Computed values

| Formula | Symmetry | Theory | Remark | ΔE_f [eV/atom] | measured |
|---|---|---|---|---|---|
| AuIn3As2Se2 | P-4m2 | r2SCAN | - | -0.4 | - |
| YInAlN3 | Imm2 | PBEsol | doubtful: it includes the strain energy of another functional's geometry | -1.1 | - |
| AuTe2I | Pmma | WC | - | -0.1 | - |
| Na3AsSe4 | P-421c | PBEsol | - | -0.7 | - |
| cubic PbTiO3 | Pm-3m | TPSS | doubtful: it includes the strain energy of another functional's geometry | -2.4 | PbTiO3 (distorted CaTiO3 type, P4mm): formation enthalpy -286.5 kcal/mol, or -2.485 eV/atom (298 K) |
| ordered Ge0.125Si0.875 | P-43m | WC | doubtful: it includes the strain energy of another functional's geometry | 0.0 | - |
| zirconium molybdenum nitride (ZrMoN2) | R-3m | WC | doubtful: it includes the strain energy of another functional's geometry | -1.1 | - |
| tantalum tin selenide (TaSnSe4) | P2/m | r²SCAN+D3(BJ) | doubtful: it includes the strain energy of another functional's geometry | -0.6 | - |
| tin zinc telluride (Sn2ZnTe3) | P-3m1 | optB86b-vdW | doubtful: it includes the strain energy of another functional's geometry | -0.2 | - |
| magnesium tantalum silicide (MgTa11Si8) | P4/m | PET-OMat-S (machine-learned potential) | - | -0.5 | - |
| CuAl2-type Ta2Ni | I4/mcm | r2SCAN | - | -0.2 | - |
| cubic perovskite FeBiO3 | - | PBEsol | doubtful | -1.1 | - |
| TaNbAs2 | Pmm2 | PET-OMat-S (machine-learned potential) | - | -0.6 | - |
| ordered Si0.5Ge0.5 | P63/mmc | r2SCAN | doubtful: it includes the strain energy of another functional's geometry | 0.5 | - |
| gold bismuth chloride (AuBiCl4) | C2/m | RPBE | doubtful: it includes the strain energy of another functional's geometry | -0.6 | - |
| RbB3C5 | Amm2 | LDA | doubtful: it includes the strain energy of another functional's geometry | 0.2 | - |